Simulation summary

crystal & space group & method & remark & result \\
\hline
CdCN3H6Br3 & C2/c & r2SCAN+rVV10 & - & highest phonon frequency 3652 cm-1; highest longitudinal phonon frequency at gamma 3650 cm-1 \\
SnVO5P & P-1 & r2SCAN+U & - & highest phonon frequency 1142 cm-1; highest longitudinal phonon frequency at gamma 1133 cm-1; mean phonon frequency 431 cm-1; Debye temperature of the mean phonon frequency 827 K; widest phonon gap 316 cm-1; zero point energy 80.2 meV/atom \\
NbRb2F6 & P-3m1 & r2SCAN & - & highest phonon frequency 601 cm-1; highest longitudinal phonon frequency at gamma 601 cm-1; mean phonon frequency 212 cm-1; Debye temperature of the mean phonon frequency 406 K; widest phonon gap 48 cm-1; zero point energy 39.3 meV/atom \\
AgPd2S3 & P-3m1 & r2SCAN & may be too low, without LO-TO splitting & highest phonon frequency 340 cm-1 \\
VSF3 & P2_1/c & r2SCAN+U & - & highest phonon frequency 680 cm-1; mean phonon frequency 281 cm-1; Debye temperature of the mean phonon frequency 540 K; widest phonon gap 46 cm-1; zero point energy 52.3 meV/atom; isochoric specific heat at 298 K 0.744 J/(g K) \\
NaAgC2N2 & C2/c & r2SCAN & - & highest phonon frequency 2221 cm-1; mean phonon frequency 429 cm-1; Debye temperature of the mean phonon frequency 823 K; widest phonon gap 1774 cm-1; zero point energy 79.8 meV/atom; isochoric specific heat at 298 K 0.656 J/(g K) \\
Li2CuP2O7 & C2/c & r2SCAN & - & highest phonon frequency 1255 cm-1; highest longitudinal phonon frequency at gamma 1245 cm-1; mean phonon frequency 500 cm-1; Debye temperature of the mean phonon frequency 959 K; widest phonon gap 103 cm-1; zero point energy 93.0 meV/atom \\
MgCsH3 & R-3m & r2SCAN & - & highest phonon frequency 1223 cm-1; mean phonon frequency 565 cm-1; Debye temperature of the mean phonon frequency 1084 K; widest phonon gap 99 cm-1; zero point energy 105.1 meV/atom; isochoric specific heat at 298 K 0.443 J/(g K) \\
In4MnZnS8 & Cm & r2SCAN+rVV10 & - & highest phonon frequency 392 cm-1; highest longitudinal phonon frequency at gamma 392 cm-1; mean phonon frequency 196 cm-1; Debye temperature of the mean phonon frequency 376 K; widest phonon gap 0 cm-1; zero point energy 36.4 meV/atom \\
W2ScAgO8 & C2/c & r2SCAN & - & highest phonon frequency 919 cm-1; highest longitudinal phonon frequency at gamma 912 cm-1; mean phonon frequency 368 cm-1; Debye temperature of the mean phonon frequency 707 K; widest phonon gap 12 cm-1; zero point energy 68.5 meV/atom \\
orthorhombic manganese germanium nitride & - & r2SCAN & - & highest phonon frequency 793 cm-1; highest longitudinal phonon frequency at gamma 793 cm-1; mean phonon frequency 400 cm-1; Debye temperature of the mean phonon frequency 768 K; widest phonon gap 96 cm-1; zero point energy 74.5 meV/atom \\
orthorhombic lanthanum manganese oxide & - & r2SCAN+U & has imaginary modes; may be too low, without LO-TO splitting & highest phonon frequency 561 cm-1 \\